Calculated properties

(10-11) Pt₄Rh surface (R-3m, No. 166), thickness t = 9.5 Å by r2SCAN+SOC (remark: doubtful: it includes the strain energy of another functional's geometry) -> surface energy 2.06 J/m²
(100) AlGa₃BAs₅ surface (Imm2, No. 44), thickness t = 7.7 Å by r2SCAN+D3(BJ) -> surface energy 0.87 J/m²
Sc2Pt4AlGe (Amm2), (010) surface, 7.0 Å film by r2SCAN+SOC (remark: doubtful: it includes the strain energy of another functional's geometry) -> surface energy 1.72 J/m²
(10-10) HfGa₂CdO₆ surface (P-3m1, No. 164), thickness t = 8.9 Å by DFT-LDA (remark: doubtful: it includes the strain energy of another functional's geometry) -> surface energy 0.96 J/m²
YNiGa (Pnma), (010) surface, 4.2 Å film by HSE06 hybrid DFT (remark: doubtful: it includes the strain energy of another functional's geometry) -> surface energy 1.41 J/m²
Mg2Au3Bi (P4/mmm), (110) surface, 9.4 Å film by DFT-LDA (remark: doubtful: it includes the strain energy of another functional's geometry) -> surface energy 0.83 J/m²
(110) Zn₃Au₂Nb surface (P4/mmm, No. 123), thickness t = 8.1 Å by DFT (PBEsol) -> surface energy 1.45 J/m²
(010) Ge₂Si₅C surface (Cm, No. 8), thickness t = 7.3 Å by DFT (PBEsol) -> surface energy 1.00 J/m²
(110) ordered Zr₀.₅Ti₀.₅Pd surface (P4/mmm, No. 123), thickness t = 13.0 Å by HSE06 hybrid DFT (remark: doubtful: it includes the strain energy of another functional's geometry) -> surface energy 1.59 J/m²
(010) AgPt surface (Pmmn, No. 59), thickness t = 7.1 Å by HSE06 hybrid DFT (remark: doubtful: it includes the strain energy of another functional's geometry) -> surface energy 1.16 J/m²
RbK2H2F (I4/mmm), (110) surface, 5.6 Å film by r2SCAN meta-GGA -> surface energy 0.17 J/m²
(010) Sn₅PbSe₆ surface (C2/m, No. 12), thickness t = 12.7 Å by HSE06 hybrid DFT (remark: doubtful: it includes the strain energy of another functional's geometry) -> surface energy 0.16 J/m²
(100) Ni₇Pd₅ surface (C2/m, No. 12), thickness t = 17.5 Å by MACE-MPA-0 (machine-learned potential) -> surface energy 1.80 J/m²
(100) Ni₄Pd₄Pt surface (I4/mmm, No. 139), thickness t = 8.0 Å by PET-OMat-S (machine-learned potential) -> surface energy 1.77 J/m²
NdAlH6 (R-3m), (11-20) surface, 15.7 Å film by PBEsol+SOC (remark: doubtful) -> surface energy 0.51 J/m²
(100) SrB₂C₂ surface (P4/mbm, No. 127), thickness t = 10.8 Å by r2SCAN+D3(BJ)-ATM+SOC (remark: doubtful: it includes the strain energy of another functional's geometry) -> surface energy 2.02 J/m²